At the HSE06 on r2SCAN geometries level, a Zn atom (bonded to 4 O and 1 H; to 4 O without the defect; 1.77 Å from the defect) at an O vacancy holding two H (charge 0; as two H on metals; the missing O was bonded to 4 Zn; nearest metals Zn at 2.0 Å, Zn at 2.1 Å, Zn at 2.4 Å, Zn at 2.8 Å and Zn at 2.9 Å) in amorphous gallium zinc oxide with an atomic Ga:Zn ratio of 1:5 (remark: such values missed their lab check; a learned potential made the glass; includes a lasting rearrangement of the glass) shows a ⁶⁷Zn quadrupolar coupling constant C_Q of 12.2 MHz.
At the r2SCAN on r2SCAN+rVV10 geometries level, a surface O atom (bonded to H, and to O of the adsorbate; 0.2 Å above the adsorbate-free surface's top heavy atom) beside reacted atomic O (turned into HO2 (with OH from the slab, on Ga)) on hydroxylated β-Ga2O3(010) surface with 5.8 terminal and 5.8 bridging OH groups per nm² (coverage 0.73 × 10¹⁴ cm⁻²) (remark: other products may be lower) shows an initial-state Bader charge of O (no core hole) of -0.68 e.
At the r2SCAN meta-GGA level, an Na atom inserted into amorphous Pd80Si20 (seeded in the largest open-volume sites and relaxed, site-averaged) (remark: this method missed its lab check; a learned potential made the glass; single hops understate the barrier to diffusion) shows a minimum migration energy for one hop of 0.94 eV.
At the transition-state theory on r2SCAN+rVV10 level, a single Mg adatom at a close-packed step of Au(100) (remark: this method missed its lab check on barriers) shows a single-path hop rate of a step-attached adatom along the step foot at 25 °C of 240000 s⁻¹, a single-path hop rate of a step-attached adatom along the step foot at 100 °C of 7.2e+06 s⁻¹, a single-path hop rate of a step-attached adatom along the step foot at 250 °C of 3.5e+08 s⁻¹ and a single-path hop rate of a step-attached adatom along the step foot at 400 °C of 3e+09 s⁻¹.